Computed values

formula, symmetry, system, lab value, functional, remark, max. atomic spin moment ms [μ_B]
SiP, P-3m1, "neutral P vacancy, 36-atom cell", -, r2SCAN+D3(BJ), -, 0.105
InNiO3, "R3c, #161", -, -, vdW-DF2, -, 0.819
Ta2MoCo8Ni, "P3m1, #156", "neutral cobalt-site vacancy (next to 6 Co, 2 Mo, 1 Ni and 3 Ta), supercell of 36 atoms", -, HSE06, -, 2.050
Rb2CuCl2Br2, Cmce, -, -, HSE06, -, 0.550
AcFePb2O6, "R3, #146", -, -, PBEsol, -, 3.833
TiV2MoO10, "P4, #75", "neutral vanadium-site vacancy, supercell of 28 atoms", -, r²SCAN, "doubtful: differences from other cells or methods may come from unequal k-meshes, smearings or other settings", 0.417
Na2Li2IrO4 (001) surface, "C2/m, #12", 12.0 Å slab, -, HISS, -, 0.635
Li2CoGeS4, "Pc, #7", -, -, optPBE-vdW, -, 2.271
dysprosium oxyfluoride, "R-3m, #166", -, -, r²SCAN, -, 4.844
ilmenite nickel titanate, -, -, "ordered moment 2.3 μB (for Ni, neutron diffraction)", TASK, not the ground state, 1.671
MgMnBi2S4Cl2 (010) surface, "C2/m, #12", 7.7 Å slab, -, PBEsol, not the ground state, 4.192
NaLa2TaO6, "R3, #146", "neutral sodium on the lanthanum site (site 1 of 2), supercell of 30 atoms", -, LDA, "doubtful: the cell, or its vacuum, may be too small for this result", 0.608
LiCrS2, "C2/m, #12", -, "LiCrS2 (phase not stated): ordered moment 2.26 μB (for Cr, 4.2 K)", r²SCAN, -, 2.679
NpCl4, I41/amd, "(110) surface, 11.6 Å film", -, r²SCAN, doubtful: the cell isn't fully relaxed, 2.974
cinnabar-type cadmium telluride, -, "phosphorus on the cadmium site, 1 out of 12", -, r²SCAN, -, 0.317
Fr2Ni3S4 (110) surface, "Fmmm, #69", 7.6 Å slab, -, r2SCAN+rVV10, -, 0.675